| compound | space group | method | total magnetic moment per atom [Bohr magnetons per atom] |
|---|---|---|---|
| EuZr(AsO4)2 | C2/m, No. 12 | r²SCAN | 0.0 |
| KTl2Ni2F7 | I4/mmm, No. 139 | r²SCAN+U | 0.0 |
| VBr4F6 | P21/c, No. 14 | r²SCAN+rVV10 | 0.1 |
| LiNiIrO4 | Imma, No. 74 | r²SCAN+U | 0.0 |
| Ti3Rh | Immm, No. 71 | r²SCAN | 0.0 |
| CrMnCuAu | I-4m2 | r²SCAN | 0.0 |
| BaY(PO4)2 | C2/m, No. 12 | r²SCAN | 0.1 |
| WCrCoIr | Pmmm, No. 47 | r²SCAN | 0.2 |
| TiV2AuN | P4/mmm | r²SCAN | 0.0 |
| Ca8NiZn2 | C2/m, No. 12 | r²SCAN | 0.0 |
| Ce3Cu4Ge4 | Immm, No. 71 | r²SCAN | 0.0 |
| TlNpO2(CO3) | P63/mmc | r²SCAN+U | 0.0 |
| Ba2MgUTe5 | Cmc21, No. 36 | r²SCAN+rVV10 | 0.0 |
| Sc3CrC3 | Cmcm, No. 63 | r²SCAN | 0.1 |
| NH4Gd(C2O4)2·H2O | P2/c | r²SCAN+rVV10 | 0.3 |
| Ba2Rh2SnSi | P4mm, No. 99 | r²SCAN+rVV10 | 0.1 |
| CoRh2Pt8 | C2/m, No. 12 | r²SCAN | 0.6 |
| TiFeCoSn | F-43m, No. 216 | r²SCAN | 0.0 |
| MgFeRh2 | P4/mmm | r²SCAN | 1.1 |
| RhV2Se4 | C2/m, No. 12 | r²SCAN | 0.0 |
| Ti8AlSn2 | C2/m | r²SCAN | 0.0 |
| Na6HfF12 | P-1, No. 2 | r²SCAN | 0.0 |
| SrCaCrF7 | Pnma, No. 62 | r²SCAN+U | 0.3 |
| Yb2MgIrO6 | R-3, No. 148 | r²SCAN | 0.3 |
| U2RhIn8 | P4/mmm, No. 123 | r²SCAN | 0.0 |
| Zr2MnGa8 | P4/mmm, No. 123 | r²SCAN | 0.0 |
| K3RhO3 | P-1, No. 2 | r²SCAN | 0.0 |
| TlPdRhF6 | P312 | r²SCAN | 0.0 |
| Tl2AgBr2Cl2 | Pmm2, No. 25 | r²SCAN+rVV10 | 0.0 |
| CaReBr6 | R-3 | r²SCAN+rVV10 | 0.0 |
| V6WCr2 | P-1, No. 2 | r²SCAN | 0.0 |
| monoclinic cerium(III) phosphate | - | r²SCAN+U | 0.2 |